Calculated properties

YCuZnGa2 [I-4m2] / r²SCAN / hyperbolic bandwidth 0.00 eV / average interband contribution to Im(ε) in the 800–2500 nm range 21
Cl6CsInMn2 [#15] / r2SCAN+U+rVV10 / main component V_zz of the EFG tensor at Cs 6.02 ×10²¹ V/m² / Cs quadrupolar asymmetry parameter η_Q 0.65 / Cs quadrupolar coupling constant C_Q (absolute value) 0.499 MHz / highest Cs NQR frequency 0.102 MHz / main component V_zz of the EFG tensor at Mn 3.64 ×10²¹ V/m² / Mn quadrupolar asymmetry parameter η_Q 0.37
Ag2S6Sc2Ti [#162] / r²SCAN / band center ε_3p − E_VBM of occupied S states -2.91 eV
Ir2NbNi [#123] / r²SCAN / closest Nb–Ir contact distance 2.69 Å / closest Ni–Ir contact distance 2.69 Å
bismuth octaborate (Bi2B8O15) [#2] / r²SCAN / C45 3.1 GPa / C46 -4.2 GPa / C56 -2.6 GPa
potassium chromium trifluoride (KCrF3) [#123] / r2SCAN+U / ab-plane effective electron mass 1.5 mₑ
AsLiNPa [#129] / r2SCAN shifted to the HSE06 gap with spin–orbit coupling / refractive index in the long-wavelength limit 4.07 / electronic dielectric constant 16.5 / refractive index n (λ = 589 nm) 4.09 / birefringence Δn at long wavelengths 0.620 / optical anisotropy Δn (589 nm) 0.391 / direct absorption onset at α = 1 μm⁻¹ 0.48 eV
O11Sb2Sr6 [#1] / r2SCAN shifted to the HSE06 gap / direct absorption onset at α = 1 μm⁻¹ 4.86 eV / theoretical absorption threshold measured from the band-gap energy 0.55 eV / direct absorption onset at α = 10 μm⁻¹ 5.60 eV / α_direct at λ = 589 nm 0.00 per μm / η_max of an ideal 0.5 μm thick solar cell (direct transitions only) 0.0 %